Computed values

crystal	case	method	remark	relative energy (bulk P42/mnm rutile plus free H2O at 0 K taken as zero) [meV per cation]
unsupported (001) slab of rutile GeO2 (space group P42/mnm) containing 10 cation layers	2×2 surface unit cell, area 78 Å², H2O adsorbed on both sides, 8 on each	LDA on r2SCAN+rVV10 geometries	not checked against measurements	-262.2